Simulation summary

| Formula | Symmetry | Case | Theory | Remark | Result |
|---|---|---|---|---|---|
| BaSn | Cmcm | - | DFT (PBE) | - | density of states within about 0.2 eV of the Fermi level 0.407 states/eV per atom; mean Fermi velocity 3.438 10⁵ m/s |
| 2H-lanthanum dibromide | No. 194 | atomically thin sheet, 2 ML | r2SCAN+D3(BJ) | - | density of states within about 0.2 eV of the Fermi level 1.454 states/eV per atom |
| CoNiSi₄(11-20) slab | No. 166 | slab thickness = 5.7 Å | DFT (PBEsol) | - | density of states within about 0.2 eV of the Fermi level 0.572 states/eV per atom |
| RuRh | C2/m | (001) surface, 4.1 Å film | DFT (PBEsol) | - | density of states within about 0.2 eV of the Fermi level 1.527 states/eV per atom |
| MoW(001) slab | No. 74 | slab thickness = 9.0 Å | DFT (PBEsol) | doubtful | density of states within about 0.2 eV of the Fermi level 0.859 states/eV per atom |
| C₂MoTa | No. 44 | - | DFT (PBEsol) | - | density of states within about 0.2 eV of the Fermi level 0.587 states/eV per atom; mean Fermi velocity 3.357 10⁵ m/s; shear modulus (Hill average) 195.3 GPa; Young's modulus (Hill average) 491.0 GPa; Poisson's ratio (Hill average) 0.257; longitudinal speed of sound in a polycrystal 7.168 km/s |
| C₄Nb₃Ta(11-20) slab | No. 166 | slab thickness = 7.9 Å | DFT (r2SCAN) | - | density of states within about 0.2 eV of the Fermi level 0.475 states/eV per atom |
| barium monosilicide(100) slab | No. 63 | slab thickness = 4.9 Å | DFT (r2SCAN) | - | density of states within about 0.2 eV of the Fermi level 1.111 states/eV per atom |
| SSeTi | No. 156 | - | DFT (PBEsol) | - | density of states within about 0.2 eV of the Fermi level 0.258 states/eV per atom; mean Fermi velocity 3.717 10⁵ m/s |
| indium | - | (001)-oriented film, thickness ~13 Å, Sn replacing the outermost In atoms | WC | - | density of states within about 0.2 eV of the Fermi level 0.353 states/eV per atom |
| elemental silver | - | (001)-oriented film, thickness ~12 Å, Pt replacing the outermost Ag atoms | DFT (r2SCAN) | - | density of states within about 0.2 eV of the Fermi level 0.536 states/eV per atom |
| hcp palladium(0001) slab | - | slab thickness = 4.6 Å | DFT (r2SCAN) | - | density of states within about 0.2 eV of the Fermi level 1.979 states/eV per atom |